DFT-PBEsol gives Al diffusion along the Σ19 (331)[1-10] symmetric tilt grain boundary in fcc Cu (remark: the same calculation in r2SCAN missed its lab check) a segregation energy from the energetically most favorable site in bulk copper (negative if exothermic) of -0.14 eV.